W2Ru2Cu3Ni [Pmmm]
functional: HSE06
remark: doubtful: it includes the strain energy of another functional's geometry
energy relative to the Fmmm ordering: -1.967 meV/atom

Au6ZnGa [Pmmm, orthorhombic]
functional: vdW-DF3-opt2
remark: doubtful: it includes the strain energy of another functional's geometry
energy relative to the Fmmm ordering: -0.033 meV/atom

K2TeI2Br2 [Amm2, orthorhombic]
functional: PBEsol
energy relative to the Fmmm ordering: 14.34 meV/atom

In2Au4SbBi [Cccm, orthorhombic]
functional: HSE06
remark: doubtful: it includes the strain energy of another functional's geometry
energy relative to the Fmmm ordering: 17.61 meV/atom

Nb2Ni [Cmmm, orthorhombic], Amm2 order
functional: optB86b-vdW
remark: doubtful: it includes the strain energy of another functional's geometry
energy relative to the Fmmm ordering: 91.32 meV/atom